First-principles data

1. orthorhombic AlAs3Ga2 (space group Imm2), tellurium substitutional on arsenic (next to 1 Al and 3 Ga), biaxial ε_∥ = +0.75% on (001), doping level 1/15: DFT (r2SCAN) (remark: doubtful: it includes the strain energy of another functional's geometry) substitutional energy 1.4 eV